First-principles data

Task: estimate the r2SCAN+rVV10 result for the reaction C6H6N* + H2O → aniline + OH* at a full inhibitor layer of aniline (bound by aniline + OH* → C6H6N* + H2O; 2.7 per nm²) on amorphous TiO₂ with 4.1×10¹⁴ OH/cm² (slab cell with a surface area of 1.46 nm²) (remark: one patch of a glass that a learned potential made).
Answer: Bader charge of the reacting Ti atom at the transition state 2.31 e, Bader charge of the reacting N atom at the transition state -1.28 e, Bader charge of the reacting O atom at the transition state -1.22 e and Bader charge of the reacting H atom at the transition state 0.59 e

Q: What does r2SCAN+rVV10 give for the reaction MoO2Br2 → MoO2Br* + Br* on bare TiN(100) surface (slab cell with a surface area of 1.16 nm²)?
A: The Bader charge of the reacting Ti atom at the transition state is 1.85 e, the Bader charge of the reacting N atom at the transition state is -1.75 e, the Bader charge of the reacting Mo atom at the transition state is 1.69 e and the Bader charge of the reacting Br atom at the transition state is -0.68 e.